Calculated properties

## cubic Al (#225), Ag solute atom at an Al lattice site, coherent TB on (111),, relative to its site in the bulk
RPBE on rescaled r2SCAN geometries (VASP) results
remark: not checked against measurements
site energy ΔE in a hexagonal (ABA) stacking environment, 0.0 Å from the central plane of the planar defect: -0.003 eV
E_seg (cubic stacking, 2.3 Å from the fault midplane): 0.026 eV
E_seg (cubic stacking, 4.6 Å from the fault midplane): -0.012 eV

## gas-phase reaction CH3CH2CH2CH3 → CH3CHCHCH3 + H2
ωB97M(2)//PBE0-D3(BJ) results
remark: not checked against measurements
heat of reaction, ΔH, at 298 K: 121.5 kJ mol⁻¹

## ZrO2 (P42/nmc), Ag on Zr's site, with the pure elements as reservoirs
r2SCAN with HSE06 band edges results
remark: not checked against measurements
formation energy ΔEf with the Fermi level at the center of the bandgap: 10.89 eV
equilibrium charge state for a mid-gap Fermi level: -3 e

## NiAl(110) (clean surface), Si atom (in H7NSi3; bonded to 3 H and N) of reacted trisilylamine (split into H7NSi3 (on Al and Ni) and 2 × H (on Ni)), coverage 1.08 per nm²
r2SCAN ΔSCF on r2SCAN+rVV10 geometries results
remark: its lab check passed, but had no case like this; other products may be lower
Si 2p3/2 XPS peak position on a Fermi-referenced binding-energy scale calibrated with one measured line: 101.03 eV

## aqueous conversion of [Ga(CH3N5)2(OH)2(H2O)2]⁺ (octahedral, singlet, ligand bound by 2 ring N, protonated at ring N ×2) to [Ga(CH3N5)2(OH)2]⁺ (tetrahedral, singlet, ligand bound by 2 ring N, protonated at ring N ×2), balanced by liquid water; ligand, in any protonation state: 5-aminotetrazolate
PBE0-D3(BJ)/SMD//B3LYP-D4 with no outer waters results
remark: not checked against measurements
standard-state Gibbs free energy change (25 °C): -13.1 kJ mol⁻¹

## α-cristobalite SiO2(101) with single silanols (one OH per surface Si) at 4.9 per nm², reaction O-WF5* + NH3 → O-WF4(NH2)* + HF (co-reactant's ligand exchange; following O-H* + WF6 → O-WF5* + HF; the grafted W is bonded to one O of the surface), 1.63 nm² cell
ωB97M-V//r2SCAN+rVV10 results
remark: not checked against measurements; other bonds change too
energy of reaction between isolated reactants and isolated products: 0.45 eV

## lone Ru adatom on the Au-alloyed Ta(110) surface, with Au in 25% of top-layer sites
transition-state theory on PBEsol with r2SCAN+rVV10's prefactor results
remark: not checked against measurements; the added element's arrangement is assumed
single-path hopping rate in the most favorable direction at 25 °C: 6.2e-10 s⁻¹
single-path hopping rate in the most favorable direction at 100 °C: 1.4e-05 s⁻¹
single-path hopping rate in the most favorable direction at 250 °C: 1.2 s⁻¹
single-path hopping rate in the most favorable direction at 400 °C: 670 s⁻¹

## interstitial hydrogen near the interface between amorphous HfO2 and the underlying amorphous SiO2, 0.5 Å into the amorphous SiO2 from interface 2, bonded to 1 O at charge +1, bonded to 1 Si at charge -1, Fermi level at the VBM of amorphous HfO2, against H2 molecules
HISS results
remark: one site in one model; the H stays a proton, with its electrons on the stack's own atoms; not checked against measurements
formation energy (q = 0): 2.11 eV

## gas-phase dissociation AlMeI → AlI + CH3
PBE0-D3(BJ)//ωB97X-D3(BJ) results
remark: not checked against measurements
bond dissociation energy (BDE) at 0 K: 1.62 eV

## wurtzite Ga0.75Sc0.25N alloyed with Gd at 16.7% of the cation sites, stress-free, one quasi-random Ga28Sc12Gd8N48 cell, single domain
DFT (LDA) results
remark: not checked against measurements
piezoelectric coefficient e33: 2.25 C/m²
piezoelectric coefficient e31: -0.61 C/m²
piezoelectric coefficient e15: -0.31 C/m²
e31,f: -2.07 C/m²

## gas-phase dissociative electron attachment e⁻ + GeMe2(iPr) → GeMe(iPr)⁻ + CH3
B2GP-PLYP-D3(BJ)//ωB97X-D3(BJ) results
remark: not checked against measurements
reaction threshold energy from thermochemistry at 0 K: 1.46 eV

## the gas-phase dissociative electron attachment e⁻ + MnBr3 → MnBr2⁻ + Br
CCSD(T)//ωB97X-D3(BJ) results
remark: not checked against measurements
reaction threshold energy from thermochemistry at 0 K: -0.47 eV

## gaseous MoCl3(NH2)⁺, doublet, cation of: amidotrichloromolybdenum
ωB97X-D3(BJ) results
shortest Mo–Cl bond length (central atom to ligand): 2.167 angstrom
longest Mo–Cl distance from the central atom to a ligand: 2.174 angstrom
Mo–N distance: 1.840 angstrom
θ_min(Cl–Mo–Cl): 111 degrees
largest angle subtended at Mo by two Cl atoms: 116 degrees
Cl-Mo-N bond angle: 106 degrees

## rutile-type TiO2 with 4 substitutional Al on the Ti sublattice and 2 vacancies on the O sublattice per 12-formula-unit cell, one quasi-random cell, stress-free
HSE06 on r2SCAN+rVV10 geometries results
remark: not checked against measurements
energy relative to 0.667 rutile TiO2 + 0.167 corundum Al2O3: 266.7 meV per formula unit

## gaseous Pt(allyl)2, name: bis(allyl)platinum
ωB97M-V//ωB97X-D3(BJ) results
remark: not checked against measurements; the ion is at best metastable
adiabatic electron affinity EA_ad (anion undergoes rearrangement): -0.27 eV
vertical detachment energy of the isomerized anion: 0.25 eV

## orthorhombic Pca2₁ HfO2, (011) film at +2% biaxial strain
r2SCAN+rVV10 results
crystal density: 10.307 g/cm3
effective polar-mode frequency: 289 cm⁻¹

## Si4O5N2 on Si(001), interstitial H (charge -1; 0.7 Å into the Si from the interface; nearest its centre are H at 0.0 Å, Si at 1.6 Å and Si at 2.7 Å) in a stack
PBEsol on HSE06 geometries results
remark: atoms' shifts narrowly missed their lab check; one small model of the interface
initial-state Si 2p XPS shift produced by the defect at a single atomic site 1.6 Å from its center: -0.54 eV
defect-induced chemical shift of the silicon 2p binding energy (initial state, one atom, lower-valued of 2 environments at 2.7 Å from the defect centre): -0.65 eV
initial-state ΔBE(Si 2p) due to the defect (single atom, higher ΔBE of 2 site types 2.7 Å from defect center): -0.55 eV
initial-state O 1s XPS shift produced by the defect at a single atomic site 2.7 Å from its center: -0.32 eV
initial-state O 1s XPS shift produced by the defect at a single atomic site 2.9 Å from its center: -0.39 eV
initial-state Si 2p XPS shift produced by the defect at a single atomic site 2.9 Å from its center: -0.38 eV

## Cu(111) (clean surface), reaction HfCp(NMe2)3 → Hf(C5H5)(NMe2)2* + NMe2* (HfCp(NMe2)3 = (cyclopentadienyl)tris(dimethylamido)hafnium) at a full inhibitor layer of pyrrole (bound by pyrrole → C4H4N* + ½ H2; 4.0 per nm²), less one molecule per cell,, 1.48 nm² cell, gas at 10 Pa
transition-state theory on optB88-vdW//r2SCAN+rVV10 results
remark: not checked against measurements; a surface atom is drawn up, over an unknown barrier; from a constrained structure, not a true saddle; the inhibitors move aside, over an unknown barrier; the product can fall back, so it assumes a further step that takes 1 s; with estimated vibrations
log10 of the net rate per site in s⁻¹ at 150 °C, for this reaction in the absence of competing ones: -9.0
log10 of the net rate per site in s⁻¹ at 250 °C, for this reaction in the absence of competing ones: -10.5
log10 of the net rate per site in s⁻¹ at 350 °C, for this reaction in the absence of competing ones: -11.6

## rhombohedral ZnInGaO4 (#160), Ir substituting for In (IrIn)
DFT-HSE06 results
nearest-neighbour distance dNN of Ir (neighbour: O), charge +2: 1.92 angstrom
displacement of Ir from the lattice site in charge state +2: 0.02 angstrom
nearest-neighbour distance dNN of Ir (neighbour: O), charge +1: 2.00 angstrom
displacement of Ir from the lattice site in charge state +1: 0.02 angstrom
nearest-neighbour distance dNN of Ir (neighbour: O), charge 0: 2.08 angstrom
displacement of Ir from the lattice site in charge state 0: 0.00 angstrom

## tetragonal Y2CdGe2 (#127), r2SCAN structure
r2SCAN+SOC + Boltzmann transport with a constant mean free path results
remark: the same calculation in r2SCAN missed its lab check; a component's sign depends on the scattering that is assumed
295 K ordinary Hall coeff. (low field, B along a, − for electrons, + for holes): -3.08 ×10⁻¹⁰ m³/C
low-field ordinary Hall coefficient RH at 295 K for B ∥ c: 22.2 ×10⁻¹⁰ m³/C
orientationally averaged weak-field ordinary Hall coefficient at 295 K: 5.34 ×10⁻¹⁰ m³/C

## reaction HCl* → Cl* + H* on Si-terminated tetragonal MoSi2(112) precovered with 3.2 Cl per nm², 1.24 nm² cell
harmonic transition-state theory on RPBE//rev-vdW-DF2 results
log10 of the rate constant of the forward reaction in s⁻¹ at 200 °C: 8.9
log10 of the rate constant of the forward reaction in s⁻¹ at 300 °C: 9.6
log10 of the rate constant of the forward reaction in s⁻¹ at 400 °C: 10.0
log10 of the reverse rate constant in s⁻¹ at 300 °C, per site at unit coverages: 0.3

## gaseous Co(OH)⁻, quartet, anion of: hydroxocobalt
ωB97X-D3(BJ) results
harm. freq. (mode 1/3, ascending): 516 cm⁻¹
harm. freq. (mode 2/3, ascending): 609 cm⁻¹
harm. freq. (mode 3/3, ascending): 3837 cm⁻¹

## Al2O3 (amorphous, bare surface), Al atom (bonded to 2 C and Cl, and to O of the surface) of intact adsorbed AlMe2Cl, coverage 0.90 per nm²
HSE06 ΔSCF on r2SCAN+rVV10 geometries results
remark: its lab check passed, but had no case like this; one small patch, and a learned potential made the glass; its calibration, in a metal, may not carry over; at best metastable, as a reacted form is lower
Al 2p3/2 BE (vs. E_vac of the adsorbate-free surface, one-point calibration to experiment): 79.11 eV

## the gas-phase dissociative ionization e⁻ + FeF(CO) → FeF + CO⁺ + 2 e⁻
B2GP-PLYP-D3(BJ)//ωB97X-D3(BJ) results
remark: not checked against measurements; spin-contaminated; a ground state's spin is unsure
reaction threshold energy from thermochemistry at 0 K: 15.49 eV